| Formula | Space group | Case | Method | Remark | Result |
|---|---|---|---|---|---|
| bare amorphous InGaZnO4 substrate | - | N atom (in C6H16NSi; bonded to 2 C and Si, and to Ga of the surface) of reacted SiH3(NiPr2) (split into C6H16NSi (on Ga and O) and H (on Zn)), at a coverage of 0.86/nm² | r²SCAN ΔSCF on r²SCAN+rVV10 geometries | not checked against measurements; one small patch, and a learned potential made the glass; other products may be lower | ΔE_B(N 1s) relative to gaseous SiH3(NiPr2) (reference N bound to 2 C and Si) 2.01 eV; initial-state part of the N 1s shift (relative to N bonded to 2 C and Si in gaseous SiH3(NiPr2)) 3.56 eV; final-state (screening) part of the N 1s shift (relative to N bonded to 2 C and Si in gaseous SiH3(NiPr2)) -1.55 eV |
| a-Al2O3/a-Si3N4 stack | - | N atom (bonded to 2 Si at 1.69 to 1.79 Å and 2 Al at 1.88 to 1.94 Å; 0.4 Å into the amorphous Si3N4 from the interface) in a stack | PBEsol ΔSCF on HSE06 geometries | atoms' shifts narrowly missed their lab check; one small model of the interface | core-level shift (CLS) of N 1s from its mean binding energy at interior sites of the amorphous Si3N4 0.71 eV; initial-state N 1s core-level shift with respect to the average line position inside the a-Si3N4 0.59 eV; core-hole screening contribution to the N 1s shift with respect to the average line in the interior of the amorphous Si3N4 0.12 eV |
| clean (110) surface of RuAl | - | N atom (bonded to 2 H, and to 2 Ru of the surface) of intact adsorbed NH2, at a coverage of 1.00/nm² | PBEsol ΔSCF on r²SCAN+rVV10 geometries | not checked against measurements | nitrogen 1s core-electron binding energy shift (ΔCEBE) from N bonded to 3 H in gaseous NH3, after addition of the work function of the surface without adsorbate -2.20 eV |
| clean (100) surface of MgO | - | N atom (bonded to 3 Si, and to Mg of the surface) of intact adsorbed trisilylamine, at a coverage of 0.71/nm² | PBEsol ΔSCF on r²SCAN+rVV10 geometries | not checked against measurements; at best metastable, as a reacted form is lower | N 1s BE shift from N with 3 bonded Si neighbors in SiH3(NSi2H6) vapor -1.55 eV |
| a-Si3N4 with 4.3 NH2/nm² and 4.3 NH/nm² | - | N atom (bonded to 2 H and N; donating an H bond to N) of intact adsorbed N2H4, at a coverage of 0.86/nm² | PBEsol ΔSCF on r²SCAN+rVV10 geometries | not checked against measurements; one small patch, and a learned potential made the glass; the surface is metastable, as it has a lower form | N 1s binding energy minus that of N bonded to 2 H and N in gaseous N2H4 -1.59 eV |
| bare CoSi2(111), ending in a Si-Co-Si trilayer | - | N atom (bonded to H, C and Si, and to Si of the surface) of intact adsorbed SiH2(NHtBu)2, coverage 0.91 per nm² | PBEsol ΔSCF on r²SCAN+rVV10 geometries | not checked against measurements; at best metastable, as a reacted form is lower | core-level N 1s binding-energy shift (relative to N bonded to H, C and Si in gaseous SiH2(NHtBu)2, after adding the adsorbate-free surface's work function) 0.78 eV |
| SiO2/Si3N4 interface | - | N atom (bonded to 3 Si at 1.73 to 1.79 Å; 4.9 Å from the defect's centre; 3.1 Å into the amorphous Si3N4 from the interface) at an O vacancy (charge 0; 0.4 Å into the amorphous Si3N4 from the interface) in a stack | PBEsol ΔSCF on HSE06 geometries | atoms' shifts narrowly missed their lab check; one small model of the interface | ΔE_B(N 1s) referenced to the average line position inside the a-Si3N4 layer without the defect 0.23 eV; initial-state (IS) core-level shift ΔE_IS of N 1s, with the mean binding energy inside the defect-free amorphous Si3N4 taken as zero 0.25 eV; N 1s CLS, screening part (ref. mean line inside defect-free a-Si3N4) -0.02 eV |
| gallium nitride (GaN) | - | N-site Si, charge -1, atom: N with 4 Ga at 1.91 to 1.97 Å, 3.3 Å from the defect | HSE06 ΔSCF on r²SCAN geometries | such values missed their lab check | N 1s core-level shift (CLS) referenced to the ideal bulk crystal -0.58 eV |
| clean (110) surface of tungsten | - | N atom (bonded to H and 2 C, and to W of the surface) of intact adsorbed pyrrole, at a coverage of 0.88/nm² | RPBE ΔSCF on r²SCAN+rVV10 geometries | not checked against measurements | core-level N 1s binding-energy shift (relative to N bonded to H and 2 C in gaseous pyrrole, after adding the adsorbate-free surface's work function) -1.52 eV |
| pristine (-111) facet of m-HfO2 | - | N atom (in C9H24HfN3; bonded to 2 C and Hf) of the adsorbed product of the step Hf(NEtMe)4 → Hf(NEtMe)3* + NEtMe*, at a coverage of 0.76/nm² | r²SCAN ΔSCF on r²SCAN+rVV10 geometries | not checked against measurements; the product may have lower forms | XPS chemical shift of N 1s referenced to N bonded to 2 C and one Hf in TEMAHf vapor 0.15 eV; initial-state N 1s binding energy shift with respect to N bound to 2 C and Hf in gaseous TEMAH 1.11 eV; final-state contribution to the N 1s core-level shift relative to N bonded to 2 C and Hf in gas-phase Hf(NEtMe)4 -0.96 eV |
| α-cristobalite SiO2(101) with 4.9 single silanols per nm² | - | N atom (in C9H16HfN2; bonded to 2 C and Hf; accepting an H bond from O) of the adsorbed product of the step O-Hf(C5H5)(NMe2)2* + H → O-Hf(C5H5)(NMe2)(NMeCH2)* + H2 (earlier: HfCp(NMe2)3 binds at O-H and loses NMe2 as HNMe2), coverage 0.61 per nm² | PBEsol ΔSCF on r²SCAN+rVV10 geometries | not checked against measurements; the product may have lower forms | N 1s core-level shift relative to N bonded to 2 C and one Hf in gas-phase CpHf(NMe2)3 0.50 eV |
| wurtzite AlN | P63mc | Ti on Al's site next to interstitial H, charge 0, atom: N with 3 Al at 1.88 to 1.91 Å and 1 Ti at 1.98 Å, 2.0 Å from the defect | HSE06 ΔSCF on r²SCAN geometries | such values missed their lab check | N 1s core-level shift (CLS) referenced to the ideal bulk crystal 0.08 eV |
| OH/H-terminated Si(100)-(2×1) (one of each per dimer, all OH on the same side of the dimer row) | - | N atom (bonded to 2 C and Zr; accepting an H bond from O; one of 4 alike) of intact adsorbed Zr(NMe2)4, at a coverage of 0.85/nm² | HSE06 ΔSCF on r²SCAN+rVV10 geometries | not checked against measurements; at best metastable, as a reacted form is lower | N 1s CLS (reference: N coordinated to 2 C and 1 Zr in a free Zr(NMe2)4 molecule) -0.83 eV |
| Al0.25Ga0.75N with Si3N4 films on its polar faces | - | N atom (bonded to 1 Al at 1.89 Å and 3 Ga at 1.95 to 1.96 Å; 5.9 Å into the Al0.25Ga0.75N from the interface at the N face (000-1) of Al0.25Ga0.75N) in a stack | PBEsol ΔSCF on HSE06 geometries | atoms' shifts narrowly missed their lab check; one small model of the interface | N 1s XPS peak shift toward higher binding energy from the average position inside the Al0.25Ga0.75N -0.01 eV; initial-state component of the nitrogen 1s chemical shift from the mean peak position inside the Al0.25Ga0.75N -0.01 eV; N 1s final-state shift vs. the mean BE inside the Al0.25Ga0.75N layer 0.00 eV |
| cubic boron nitride | - | N-site C, charge -1, atom: N with 4 B at 1.54 to 1.59 Å, 2.6 Å from the defect | PBEsol ΔSCF on r²SCAN geometries | such values missed their lab check | N 1s core-level shift (CLS) referenced to the ideal bulk crystal -0.83 eV |
| OH-terminated m-ZrO2(-111) (4.5 bridging OH nm⁻²) | - | N atom (in C7H12HfNO; bonded to 2 C and Hf, and to Zr of the surface) of the adsorbed product of the step O-Hf(C5H5)(NMe2)2* + H2O → O-Hf(C5H5)(NMe2)(OH)* + HNMe2 (earlier: HfCp(NMe2)3 binds at O-H and loses NMe2 as HNMe2), at a coverage of 0.75/nm² | HSE06 ΔSCF on r²SCAN+rVV10 geometries | not checked against measurements; the product may have lower forms | N 1s core-level shift relative to N bonded to 2 C and one Hf in gas-phase CpHf(NMe2)3 0.00 eV |